r2SCAN on r2SCAN+rVV10 geometries run on Ru(0001) surface with a monolayer of hydrogen adsorbed at fcc hollow sites, C atom (in C7H20NSi, which has no bond to the surface; bonded to 3 H and Si; C-Si 1.85 Å; one of 2 alike) of reacted SiMe3(NEt2) (turned into C7H20NSi (with H from the slab, with no bond to the surface)), θ = 0.99 nm⁻² (remark: other products may be lower; the hole is probably overscreened in this small cell; a charge-transfer final state, so the main line may lie higher) finished: final-state Bader charge of C, including the core-hole charge = -1.50 e, Bader electrons gained by the adsorbate upon core-hole creation (overestimates the charge transfer) = 0.46
r2SCAN on r2SCAN+rVV10 geometries run on hydroxylated (-111) surface of monoclinic HfO2 with 2.3 terminal and 2.3 bridging OH groups per nm², C atom (bonded to 2 H, C and S) of intact adsorbed EtSH, θ = 0.76 nm⁻² finished: atoms-in-molecules (AIM) charge on C in the ground state = -0.04 e, final-state Bader charge of C, including the core-hole charge = -1.08 e, Bader electrons gained by the adsorbate upon core-hole creation (overestimates the charge transfer) = 0.15
r2SCAN on r2SCAN+rVV10 geometries run on silanol-terminated α-quartz SiO2(0001) slab (geminal SiOH: 9.7 nm⁻²), C atom (bonded to 3 H and C; one of 3 alike) of intact adsorbed AlEt3, θ = 0.70 nm⁻² finished: atoms-in-molecules (AIM) charge on C in the ground state = 0.03 e, final-state Bader charge of C, including the core-hole charge = -1.10 e, Bader electrons gained by the adsorbate upon core-hole creation (overestimates the charge transfer) = 0.05, peak-to-peak variation of the initial-state carbon 1s shift among like atoms = 0.26 eV
r2SCAN on r2SCAN+rVV10 geometries run on bare Mo(110), C atom (bonded to 3 H and Si; one of 3 alike) of intact adsorbed SiMe3(NMe2), coverage 0.89 per nm² (remark: at best metastable, as a reacted form is lower) finished: atoms-in-molecules (AIM) charge on C in the ground state = -0.79 e, final-state Bader charge of C, including the core-hole charge = -1.48 e, Bader electrons gained by the adsorbate upon core-hole creation (overestimates the charge transfer) = 0.43
r2SCAN on r2SCAN+rVV10 geometries run on dimerized Si(100) (2×1) fully covered by OH/H pairs, one per dimer, with the OH groups in line along one side of the row, C atom (in C5H9N2, which has no bond to the surface; bonded to 3 H and N; C-N 1.45 Å) of reacted 1,3-dimethylimidazol-2-ylidene (turned into C5H9N2 (with H from the slab, with no bond to the surface)), θ = 0.85 nm⁻² (remark: other products may be lower) finished: atoms-in-molecules (AIM) charge on C in the ground state = 0.31 e, final-state Bader charge of C, including the core-hole charge = -0.78 e, Bader electrons gained by the adsorbate upon core-hole creation (overestimates the charge transfer) = 0.09